{"compound": "cobalt copper silicide CoCuSi₄", "space_group": "R3̄m", "system": "(112̄0) surface plane, 5.8 Å thick", "method": "DFT (PBE)", "surface energy σ [J m-2]": 1.23}
{"compound": "HfTiN", "space_group": "Cmmm", "system": "(010) surface, 3.7 Å film", "method": "DFT (PBEsol)", "surface energy σ [J m-2]": 2.72}
{"compound": "L10 NiFe", "space_group": "P4/mmm", "system": "(101) surface plane, 12.1 Å thick", "method": "DFT (PBE)", "remark": "doubtful: it includes the strain energy of another functional's geometry", "surface energy σ [J m-2]": 2.16}
{"compound": "nickel boride Ni₂B", "space_group": "I4/mcm", "system": "(101) surface plane, 6.5 Å thick", "method": "DFT-LDA", "remark": "doubtful: it includes the strain energy of another functional's geometry", "surface energy σ [J m-2]": 2.97}